{"formula": "(001) Sn5Se6 surface", "sg": "No. 12", "case": "half a layer of Sn termination above Se", "xc": "r²SCAN+rVV10", "electron work function [eV]": 4.48}
{"formula": "RuAsP", "sg": "No. 31", "case": "point defect H_i, in the growth that favours it most", "xc": "r²SCAN with HSE06 band edges", "remark": "further charges may be stable", "midgap formation energy [eV]": 1.32}
{"formula": "VOF3", "sg": "P21/c", "case": "(010) surface, ending in O over F and F, from the bulk band edges", "xc": "HSE", "ionisation energy [eV]": 11.16}
{"formula": "(112) Cu3Sr2O4Cl2 surface", "sg": "No. 139", "case": "Sr termination above CuO2Cl2, from the bulk band edges", "xc": "r²SCAN", "ionisation energy [eV]": 3.39}
{"formula": "Na8CsB21O36", "sg": "No. 82", "case": "point defect Ba_Cs", "xc": "r²SCAN with HSE06 band edges", "unpaired electron count at charge +1": 0.00, "unpaired electron count at charge 0": 1, "unpaired electron count at charge -1": 0.00}
{"formula": "SnCdAg2Se2S2", "sg": "No. 42", "case": "point defect Li_Cd", "xc": "r²SCAN+rVV10 with HSE06 band edges", "(0/−) charge transition level above the VBM [eV]": 0.05, "(0/−) charge transition level below the CBM [eV]": 0.86}
{"formula": "RbDyS2", "sg": "R-3m", "case": "Fe on the Dy site, growth conditions giving the lowest defect formation energy", "xc": "r²SCAN+rVV10 with HSE06 band edges", "formation energy E_f of the defect with charge +3 for a Fermi level at the top of the valence band [eV]": 1.33, "formation energy E_f of the defect with charge +2 for a Fermi level at the top of the valence band [eV]": 1.09, "formation energy E_f of the defect with charge +1 for a Fermi level at the top of the valence band [eV]": 1.24, "formation energy E_f of the defect with charge 0 for a Fermi level at the top of the valence band [eV]": 1.61, "formation energy E_f of the defect with charge -1 for a Fermi level at the top of the valence band [eV]": 3.45, "formation energy E_f of the defect with charge -2 for a Fermi level at the top of the valence band [eV]": 6.72}
{"formula": "alpha-quartz GeO2", "sg": "No. 152", "case": "V_Ge-P_Ge pair", "xc": "HSE", "remark": "P_Ge–v_Ge(-3) may not be converged; P_Ge–v_Ge can rearrange into a lower defect; shallow levels aren't counted", "q_min (most negative stable charge) [e]": -3}
{"formula": "(10-1) V2NdK3O8 surface", "sg": "No. 11", "case": "KO3 termination above KV, from the bulk band edges", "xc": "HSE", "remark": "4f levels left out", "EA [eV]": 1.36}
{"formula": "Fe2UB6", "sg": "No. 71", "case": "boron–iron anti-site defect pair, charge: 0", "xc": "r²SCAN", "E_f (close antisite pair) [eV]": 4.23}
{"formula": "(10-10) Ga2Nd surface", "sg": "No. 191", "case": "Ga termination above Nd", "xc": "r²SCAN", "direction-averaged surface stress (tensile positive) [N/m]": 2.2}
{"formula": "(010) Ga2CaS4 surface", "sg": "No. 70", "case": "S termination above Ga, from the bulk band edges", "xc": "HSE", "EA [eV]": 3.27}
{"formula": "(0001) Ga2Fe2S5 surface", "sg": "No. 194", "case": "S termination above Ga", "xc": "r²SCAN+rVV10", "specific surface energy [J m⁻²]": 0.13}
{"formula": "orthorhombic antiperovskite Sr3SiO", "case": "point defect La_Sr, site 4c at 0.01 0.25 0.06", "xc": "r²SCAN+rVV10 with HSE06 band edges", "(+/0) charge transition level above the VBM [eV]": 0.70, "(+/0) charge transition level below the CBM [eV]": 0.01}
{"formula": "SbP5O14", "sg": "No. 62", "case": "point defect Sn_Sb", "xc": "r²SCAN with HSE06 band edges", "(+/0) charge transition level above the VBM [eV]": 2.50, "(+/0) charge transition level below the CBM [eV]": 3.82, "(0/−) charge transition level above the VBM [eV]": 2.77, "(0/−) charge transition level below the CBM [eV]": 3.55}
{"formula": "(010) ordered InAs0.25P0.75 surface", "sg": "No. 38", "case": "In2AsP termination above In2P2, from the bulk band edges", "xc": "r²SCAN+rVV10", "EA [eV]": 4.52}
{"formula": "CaCoSi2O6", "sg": "C2/c", "case": "(110) surface, ending in O (out of SiO2) over SiO (out of SiO2) and O, from the bulk band edges", "xc": "r²SCAN+U", "ionisation energy [eV]": 7.18}
{"formula": "Ta3Ni2Si", "sg": "Fd-3m", "case": "(111) surface, ending in 3 Ta over Si", "xc": "r²SCAN", "electron work function [eV]": 4.27}
{"formula": "Bi2AsS2", "sg": "No. 12", "case": "self-trapped hole (STH)", "xc": "r²SCAN+rVV10", "remark": "no self-trapped carrier was found", "polaron binding energy [eV]": 0.00}
{"formula": "rocksalt CaS", "case": "point defect V_Ca", "xc": "r²SCAN with HSE06 band edges", "ZPL (e⁻ capture at q = -1) [eV]": 2.40, "lattice relaxation energy for electron capture by the -1 charge state [eV]": 0.54, "⟨ħω⟩ (e⁻ capture, initial q = -1) [meV]": 32, "lower limit of the Huang-Rhys parameter for electron capture at q = -1": 17.0, "classical nonradiative multiphonon (NMP) barrier for electron capture in charge state -1 [eV]": 1.61, "PL peak position for radiative electron capture by the -1 charge state [eV]": 1.86}
{"formula": "Al4Ga3AgBa2", "sg": "No. 115", "case": "point defect V_Al^{×}, site 1d at 0 0 0.5, Al-rich", "xc": "r²SCAN", "formation energy of the unrelaxed defect [eV]": 1.10, "total magnetic moment change ΔM [Bohr magnetons]": 0.0}
{"formula": "Ca5Si2N6", "sg": "No. 12", "case": "point defect Fe_Ca, site 4i at 0.09 0 0.71", "xc": "r²SCAN with HSE06 band edges", "(2+/+) charge transition level above the VBM [eV]": 0.46, "(2+/+) charge transition level below the CBM [eV]": 3.26, "(+/0) charge transition level above the VBM [eV]": 1.78, "(+/0) charge transition level below the CBM [eV]": 1.94, "(0/−) charge transition level above the VBM [eV]": 2.92, "(0/−) charge transition level below the CBM [eV]": 0.80}
{"formula": "(101) ZnBa2N2 surface", "sg": "No. 139", "case": "Ba termination above N, from the bulk band edges", "xc": "HSE", "remark": "The ionisation energy lies outside the usual range, so it may be wrong", "EA [eV]": 0.69}
{"formula": "(100) C17H9Cl2NO3Pb surface", "sg": "No. 2", "case": "H termination above Cl", "xc": "r²SCAN+rVV10", "specific surface energy [J m⁻²]": 0.17}
{"formula": "cubic CdTe", "case": "point defect H_i", "xc": "HSE", "total spin moment for q = +1 [Bohr magnetons]": 0, "total spin moment for q = -1 [Bohr magnetons]": 0}
{"formula": "Ag2GaAlTe4", "sg": "I-4", "case": "(001) surface, ending in half a plane of AgGa over 2 Te, from the bulk band edges", "xc": "r²SCAN+rVV10", "EA [eV]": 3.99}
{"formula": "(010) VAgCaO4 surface", "sg": "No. 62", "case": "O termination above CaAgVO2, from the bulk band edges", "xc": "HSE", "ionisation energy [eV]": 7.13}
{"formula": "BiLuO3", "sg": "No. 15", "case": "point defect V_O, site 8f at 0.15 0.04 0.83", "xc": "HSE", "remark": "further charges may be stable", "(2+/0) charge transition level above the VBM [eV]": 2.98, "(2+/0) charge transition level below the CBM [eV]": 1.12, "(0/2−) charge transition level above the VBM [eV]": 3.40, "(0/2−) charge transition level below the CBM [eV]": 0.70}
{"formula": "(001) Cd3SiO5 surface", "sg": "No. 129", "case": "half a layer of Cd termination above O", "xc": "r²SCAN", "specific surface energy [J m⁻²]": 1.19}
{"formula": "(110) Pb2Pd surface", "sg": "No. 140", "case": "half a layer of Pb termination above Pb", "xc": "r²SCAN", "specific surface energy [J m⁻²]": 0.46}
{"formula": "(001) AlAg2F6 surface", "sg": "No. 14", "case": "Ag termination above F", "xc": "r²SCAN", "specific surface energy [J m⁻²]": 0.47}
{"formula": "ordered Hg0.5Cd0.5Te", "sg": "No. 156", "xc": "r²SCAN+rVV10", "nearest-neighbour bond length d(Cd–Te) [angstrom]": 2.82, "nearest-neighbour bond length d(Hg–Te) [angstrom]": 2.83}